DFT results

Task: estimate the transition-state theory on optB88-vdW//r2SCAN+rVV10 result for MoO2Cl2 adsorbed on a full inhibitor layer of phenylphosphonic acid (bound by PhPO3H2 → PC6H6O3* + ½ H2; 2.0 per nm²) on clean molybdenum (110) surface (supercell area 1.54 nm², p_gas = 10 Pa) (remark: not checked against measurements; with estimated vibrations).
Answer: log10 of the equilibrium fractional coverage by the intact molecule at 400 °C, ignoring reactions 0.0

Task: estimate the optB88-vdW//r2SCAN+rVV10 result for the reaction Hf(NMe2)4 → C8H23HfN4* + H* (by C-H scission; Hf(NMe2)4 = tetrakis(dimethylamido)hafnium) at a full inhibitor layer of phenol (bound by phenol → C6H5O* + ½ H2; 2.7 per nm²) on clean tungsten (110) surface (simulation cell cross-section 1.48 nm²) (remark: not checked against measurements).
Answer: ETS relative to the separated reactants -0.31 eV, ETS − EIS, with the adsorbed state as initial state (IS) 0.87 eV and change in transition-state energy due to the inhibitor (inhibited − uninhibited, most favorable site on each) 2.61 eV

Task: estimate the transition-state theory on HSE06-D3(BJ)//r2SCAN+rVV10 result for HfCl4 adsorbed on fluorine-functionalized amorphous HfO2 at a coverage of 6.7 F/nm² (simulation cell cross-section 1.19 nm²) (remark: not checked against measurements; includes a rearrangement of the surface; one patch of a glass that a learned potential made; the slab has a lower form).
Answer: Arrhenius E_des for intact molecular desorption at 250 °C 1.95 eV, log10 of the molecular desorption rate constant in s⁻¹ at 150 °C -5.6, log10 of the molecular desorption rate constant in s⁻¹ at 250 °C -1.1, log10 of the molecular desorption rate constant in s⁻¹ at 350 °C 1.8 and log10 of the molecular desorption rate constant in s⁻¹ at 450 °C 4.0

Task: estimate the transition-state theory on HSE06-D3(BJ)//r2SCAN+rVV10 result for the reaction O-H* + Ru(tmm)(CO)3 → O-Ru(CO)3(tmm·H)* (Ru(tmm)(CO)3 = tricarbonyl(trimethylenemethane)ruthenium) at a full inhibitor layer of (3-aminopropyl)triethoxysilane (bound by APTES + H* → SiC7H18NO2* + C2H6O; 0.7 per nm²) on methylated a-SiO2 representing SiOCH, with surface densities of 2.8 nm⁻² for Si-CH3 and 1.4 nm⁻² for OH (supercell area 1.45 nm², p_gas = 10 Pa) (remark: not checked against measurements; one patch of a glass that a learned potential made; the product can fall back, so it assumes a further step that takes 1 s; the slab may have a lower form; with estimated vibrations).
Answer: common logarithm of the net per-site reaction rate in s⁻¹ at 150 °C, competition from other reactions ignored -14.5, common logarithm of the net per-site reaction rate in s⁻¹ at 250 °C, competition from other reactions ignored -14.4 and common logarithm of the net per-site reaction rate in s⁻¹ at 350 °C, competition from other reactions ignored -14.3

Task: estimate the rev-vdW-DF2//r2SCAN+rVV10 result for RuO4 adsorbed on a full inhibitor layer of butyltrihydroxysilane (bound by Si(nBu)(OH)3 → SiC4H11O3* + ½ H2; 5.1 per nm²), less one molecule per cell, on clean ruthenium (0001) surface (simulation cell cross-section 1.57 nm²) (remark: not checked against measurements; the adsorbed precursor is ionized, so this holds only at about one per cell; the reference layer relaxed to a lower form).
Answer: adsorption energy for molecular (undissociated) adsorption, negative if favourable -1.01 eV

Q: What does r2SCAN+rVV10 give for the reaction O-H* + ZnEt2 → O-ZnEt* + C2H6 (ZnEt2 = diethylzinc) at a full inhibitor layer of aniline (bound by aniline + OH* → C6H6N* + H2O; 4.5 per nm²), less one molecule per cell, on amorphous Al2O3 surface bearing 7.2 OH groups per nm² (simulation cell cross-section 1.11 nm²) (remark: one patch of a glass that a learned potential made; the slab has a lower form)?
A: The reacting H–C bond distance at the saddle point is 1.38 angstrom, the shorter of the two Zn-O distances involved in the reaction at the transition state is 2.81 angstrom, the longer reacting Zn–O bond distance at the saddle point is 2.83 angstrom, the reacting O–H bond distance at the saddle point is 1.31 angstrom and the reacting Zn–C bond distance at the saddle point is 2.14 angstrom.

Task: estimate the transition-state theory on rev-vdW-DF2//r2SCAN+rVV10 result for the reaction Ta(NMe2)5 → Ta(NMe2)4* + NMe2* (Ta(NMe2)5 = pentakis(dimethylamido)tantalum) at a full inhibitor layer of bis(dimethylamino)dimethylsilane (bound by SiMe2(NMe2)2 → SiC4H12N* + C2H6N*; 1.3 per nm²) on bare cubic TaN(100), distorted (1.54 nm² cell, gas at 10 Pa) (remark: not checked against measurements; a product has no bond to the surface, and might desorb; from a constrained structure, not a true saddle; its electronic state is in doubt; the ideal slab's distortion is peculiar to this cell; the product can fall back, so it assumes a further step that takes 1 s; with estimated vibrations).
Answer: common logarithm of the net per-site reaction rate in s⁻¹ at 150 °C, competition from other reactions ignored -17.6, common logarithm of the net per-site reaction rate in s⁻¹ at 250 °C, competition from other reactions ignored -17.6 and common logarithm of the net per-site reaction rate in s⁻¹ at 350 °C, competition from other reactions ignored -17.5

Q: What does rev-vdW-DF2//r2SCAN+rVV10 give for the reaction [CH3O3S]* + Ru(tmm)(CO)3 → [CH3O3S]Ru(tmm)(CO)2* + CO (Ru(tmm)(CO)3 = tricarbonyl(trimethylenemethane)ruthenium) at a full inhibitor layer of methanesulfonic acid (bound by MeSO3H → CH3SO3* + ½ H2; 5.6 per nm²), less one molecule per cell, on clean TiN (100) facet (simulation cell cross-section 1.78 nm²) (remark: not checked against measurements)?
A: The overall reaction energy, separated reactants to separated products is 1.09 eV.

Q: What does transition-state theory on rev-vdW-DF2//r2SCAN+rVV10 give for the reaction O-H* + Ru(EtCp)2 → O-Ru(EtCp)* + EtCpH (Ru(EtCp)2 = bis(ethylcyclopentadienyl)ruthenium) at a full inhibitor layer of bis(dimethylamino)dimethylsilane (bound by SiMe2(NMe2)2 + H* → SiC4H12N* + C2H7N; 1.9 per nm²) on disordered RuO2 layer on Ru(0001), with 3.8 OH per nm² (a model of ruthenium's native oxide) (1.57 nm² cell, gas at 10 Pa) (remark: not checked against measurements; a spectator ligand has slipped on or left its metal; its electronic state is in doubt; one patch of a glass that a learned potential made; with estimated vibrations)?
A: The common logarithm of the net per-site reaction rate in s⁻¹ at 150 °C, competition from other reactions ignored is -27.5, the common logarithm of the net per-site reaction rate in s⁻¹ at 250 °C, competition from other reactions ignored is -22.5 and the common logarithm of the net per-site reaction rate in s⁻¹ at 350 °C, competition from other reactions ignored is -19.1.

Task: estimate the rev-vdW-DF2//r2SCAN+rVV10 result for the reaction Ru(cymene)(chd·H)* + H2 → Ru(chd·H)(H2)* + cymene (with the co-reactant's H-H bond parted) on amorphous Ta2O5 with an OH density of 4.7 nm⁻² and an adsorbed O-Ru(cymene)(chd·H)* left by O-H* + Ru(cymene)(chd) (simulation cell cross-section 1.27 nm²) (remark: not checked against measurements; a lower path may exist; an approximate top, which may be no true saddle; an unconfirmed saddle; one patch of a glass that a learned potential made; the slab has a lower form).
Answer: ETS − EIS, with the adsorbed state as initial state (IS) 1.15 eV and ETS relative to the separated reactants 1.03 eV

Q: What does r2SCAN+rVV10 give for the reaction Ru(EtCp)* + H2 → RuH* + EtCpH on β-Si3N4(0001) with 6.0 OH and 6.0 NH per nm², carrying the product of O-H* + Ru(EtCp)(NC4H4) → O-Ru(EtCp)* + pyrrole (simulation cell cross-section 1.50 nm²) (remark: other bonds change too; the slab has a lower form)?
A: The final-state (FS) bond length of the new Ru–H bond is 1.62 angstrom.

Task: estimate the rev-vdW-DF2//r2SCAN+rVV10 result for the reaction Ge2H6 → GeH2(GeH3)* + H* (opening one of the surface's Si-Si bonds) on hydrogen-terminated silicon (110) surface with one H atom on each topmost Si (simulation cell cross-section 1.25 nm²) (remark: not checked against measurements; other bonds change too).
Answer: reaction energy to the adsorbed products, relative to the separated reactants 0.61 eV

Q: What does r2SCAN+rVV10 give for the reaction TiI4 → TiI3* + I* at a full inhibitor layer of aniline (bound by aniline → C6H6N* + ½ H2; 5.4 per nm²) on clean copper (111) surface (simulation cell cross-section 1.48 nm²) (remark: not checked against measurements; from a constrained structure, not a true saddle; its electronic state is in doubt)?
A: The ETS relative to the separated reactants is 3.62 eV, the ETS − EIS, with the adsorbed state as initial state (IS) is 4.09 eV and the change in transition-state energy due to the inhibitor (inhibited − uninhibited, most favorable site on each) is 6.66 eV.

Task: estimate the HSE06-D3(BJ)//r2SCAN+rVV10 with a ωB97M-V cluster correction result for the reaction Ge-H* + MoO2Cl2 → Ge-Cl* + MoHO2Cl on Ge(100)-(2×1), with one H on each dimer atom (1.28 nm² cell) (remark: not checked against measurements).
Answer: reaction energy to the adsorbed products, relative to the separated reactants -0.15 eV, overall reaction energy, separated reactants to separated products 0.47 eV and gaseous product desorption energy 0.62 eV